First-principles data

a free-standing (101) film of 6 cation layers cut from tetragonal (P42/nmc) ZrO2, indexed on a 3.6 × 3.6 × 5.2 Å cell, bare, doped with 2 Sc for Zr and 1 O vacancy per 45 Å² cell, dopants in the middle layers; r2SCAN+rVV10 (remark: not checked against measurements; the doped film is only metastable); avg. effective CN of Sc 6.5; average Sc–ligand distance in the first coordination shell 2.193 Å; mean net atomic charge of Sc from Bader analysis 2.14 e; distance between the two closest Sc atoms 3.57 Å; minimum distance r_min from Sc to the O vacancy site 4.21 Å; mean bond-vector change far from the dopant atoms 0.14 Å